Calculated properties

1. trigonal ordered CaAuAs0.5P0.5 in P3m1, +1.8% shear strain between [0001] and [11-20]: vdW-DF-cx E(ε) − E(0) 0.628 meV per atom, σ_shear 0.524 GPa
2. Hf2S in P63/mmc: LAK (remark: doubtful) density of electronic states g(E) within roughly 0.2 eV on either side of the Fermi level 0.428 states/eV per atom
3. tetragonal ordered Hg0.25Mg0.75S in P-4m2: PBEsol formation energy -1.1 eV/atom
4. Ir2SnPb3 in Pn-3m, +1.5% shear strain between [001] and [110]: PBEsol (remark: doubtful: the k-mesh, or the interpolation on it, may be too coarse; without LO-TO splitting) highest phonon wavenumber at q = 0 (without LO–TO splitting) 141 cm^-1
5. tetragonal Cu8Ir in I4/mmm, -0.75% uniaxial strain along [110]: HSE06 calculated Eg 0.0 eV
6. tetragonal CsHgKO2 in I4mm: SevenNet-l3i5+D3(BJ) (machine-learned potential) B0 25 GPa
7. monoclinic ClLaO3Se in P2_1/m: LDA calculated Eg 4.5 eV
8. Ir4PdPt3 in I4/mmm, on the lattice of Co4PdPt3: r2SCAN density of electronic states g(E) within roughly 0.2 eV on either side of the Fermi level 1.107 states/eV per atom
9. orthorhombic P3Y2Zr in Fmmm: PBEsol (remark: doubtful: it relaxed to a cell whose proportions differ from the given one's by over 8%) density of electronic states g(E) within roughly 0.4 eV on either side of the Fermi level 0.274 states/eV per atom
10. hexagonal NV3 in P6_322, on the lattice of Fe3N: PET-OMat-S (machine-learned potential) (remark: without LO-TO splitting) highest phonon wavenumber at q = 0 (without LO–TO splitting) 789 cm^-1
11. Hf4C3O in Cmmm: optPBE-vdW density of electronic states g(E) within roughly 0.2 eV on either side of the Fermi level 0.225 states/eV per atom
12. rhombohedral ordered Cd0.75Hg0.25S0.5Se0.5 in R3m, +3% biaxial strain in the (10-10) plane: PET-MAD-S 1.6 (machine-learned potential) wavenumber of the lowest-lying optical phonon at the Brillouin zone centre (negative if imaginary) 22.89 cm^-1